- Ag1 Ge1 In2 Sr1 (space group I4mm): PET-MAD-S 1.6 (machine-learned potential) ΔHf -0.43 eV atom⁻¹
- hafnium tungstate (space group P-3m1), +1.6% (0001) biaxial strain, out-of-plane dimension fixed: r²SCAN+D3(BJ) E(ε) − E(0) 4.882 meV atom⁻¹, mean in-plane normal stress in the tension-positive convention 2.987 GPa